DFT results

Calculations on an O atom (of a hydroxyl; neighbours Zn at 2.11 Å (which has 5 O), In at 2.24 Å (6 O), Zn at 2.48 Å (5 O); H at 0.988 Å; 0.99 Å from the defect) at interstitial H (charge -1; as a hydroxyl; nearest metals In at 2.5 Å, In at 2.5 Å, In at 2.7 Å, Zn at 2.8 Å and Zn at 2.8 Å) in amorphous InGaZnO₄ quenched at 3 K/ps with r2SCAN (remark: such values missed their lab check; a learned potential made the glass; it may ionize in a larger cell; metals trap two of the electrons, and in HSE06 such forms are almost never as stable as charge +1; includes a lasting rearrangement of the glass) yield an electric quadrupole coupling constant C_Q of the O-17 nucleus of -5.29 MHz and an asymmetry parameter of the nuclear quadrupole interaction of 0.69.